Simulation summary

(10-14) Sn4As3 surface in No. 166 by r²SCAN+rVV10 → vacuum work function 4.31 eV
ordered Ga0.875Al0.125As in No. 216 by strained cells' levels (r²SCAN, without spin-orbit coupling) → deformation potential constant for holes 2.2 eV